Simulation summary

- Al5CuW2 (space group P4/mmm): DFT-r2SCAN density of electronic states g(E) within roughly 0.2 eV on either side of the Fermi level 0.094 states/eV per atom
- Mg2CdSeTe2 (space group C222): DFT-PBEsol electron effective mass m* 0.11 mₑ
- YAgHfS4 (space group Imma): DFT-HSE06 computed minimum vertical band gap 1.653 eV
- NbIr3 (space group Pm-3m): optB88-vdW lowest optical phonon frequency at Γ (imaginary shown as negative) 128.9 cm^-1
- CrWZr4 (space group P4/mmm), on the lattice of Ta4WCr: SCAN+rVV10 computed VBM–CBM gap 0.00 eV
- Sn5Si3 (space group P-43m): optB86b-vdW mean atomic volume 29.6 Å³ per atom
- Ni2In (space group Fd-3m), on the lattice of Cu2In: DFT-PBEsol magnetic moment 0.00 μ_B/atom
- MoNbZr2N4 (space group Pmm2): r2SCAN+rVV10 computed VBM–CBM gap 0.00 eV